crystal; symmetry; system; method; remark; net magnetic moment [μB per atom]
SnFeMnV; #216; in the TaMnFeSn lattice; r2SCAN meta-GGA; doubtful; 1.02
NiCoRhTi; #47; -; PBEsol+SOC; -; 0.33
Zn2Pd3Ti; #123; -; HSE06 hybrid DFT; -; 0.14
Ni2PdFeB2; #42; -; r2SCAN+rVV10; not the ground state; 0.48
CoFeTaSi; #216; -; r2SCAN meta-GGA; -; 0.50
iron dicarbide; #58; in the FeN2 lattice; DFT (PBEsol); -; 0.12
RbReCl6; R-3; -; r2SCAN+D3(BJ)-ATM; -; 0.25
CoRhYP2; #119; -; r2SCAN meta-GGA; not the ground state; 0.28
Fe6Co4NiPt; C2/m; -; PBEsol+SOC; -; 2.01
PtPdFe2Mn2; #10; -; optPBE-vdW; not the ground state; 2.20
TiFeO3; R3c; -; HSE06 hybrid DFT; -; 0.00
cubic perovskite calcium ferrate(IV); -; in the SrFeO3 lattice; WC; -; 0.71